Calculated properties

alpha-manganese sulfide (Fm-3m) by PBE (remark: not the ground state) → density of states N(E) averaged over approximately EF ± 0.2 eV 0.526 states/eV per atom, Fermi velocity averaged over the Fermi surface 5.457 10⁵ m/s, DOS spin polarization near EF -5.51 %, maximum site-projected spin moment 4.077 μB, unscreened plasma energy averaged over polarisation directions 5.222 eV, direction-averaged resistivity scaling figure of merit (ρ0λ) 10.71 10⁻¹⁶ Ω m² [experiment: ordered moment = 5 μB (α, for Mn, low temperature, neutron diffraction)]
GdNi2Ge2 (I4/mmm) by PET-OMat-S (machine-learned potential) → volume 16.4 Å^3/atom
RhIr (Pmm2) by r2SCAN (remark: doubtful) → ΔE vs. Pmmm order -10.37 meV atom⁻¹
In3Ag5O4 (C2/m) by r2SCAN → density of states N(E) averaged over approximately EF ± 0.4 eV 0.086 states/eV per atom
TiSiC2 (P3m1) by PBEsol → volume 11.6 Å^3/atom
SnLa2SrO6 (R32) by MACE-MPA-0 (machine-learned potential) → volume 18.4 Å^3/atom
Gd2SeTe (R-3m) by PBE → calculated energy band gap 0.00 eV
Cs2PbZnBr6 (Pmm2), at 1 GPa by LDA → lattice parameter a 5.601 Å, lattice parameter b 9.973 Å, unit-cell edge length c 5.816 Å, calculated density 5.202 g/cc, mean nearest-neighbour (NN) spacing 2.789 Å, shortest bond length from Cs to its first coordination sphere 3.622 Å
BiSbSe2Te, atomically thin sheet, +1% uniaxial strain along a shortest lattice vector by HSE06 (remark: doubtful) → EA 4.68 eV
GaFeMnAs (P21), +1.5% biaxial strain in the (010) plane by LDA → volume 12.5 Å^3/atom
CdHgSSe (P3m1), -2% biaxial strain in the (0001) plane by optB88-vdW → volume 28.1 Å^3/atom
Re2YSiC (Cmcm), +1% uniaxial strain along [001] by r2SCAN → d_max from Si to its first coordination shell 2.493 Å, avg. transverse strain εT -0.340 %